DFT results

1. cubic Sc2O3 (Ia-3, #206), Ca atom occupying a Sc lattice site, lattice site of multiplicity 8 and Wyckoff letter a, bonded to 6 O, bond lengths averaging 2.12 Å: DFT (r2SCAN) distance from the Ca atom to its nearest neighbour, O (charge 0) 2.26 Å, displacement of the Ca atom from the lattice site (charge 0) 0.03 Å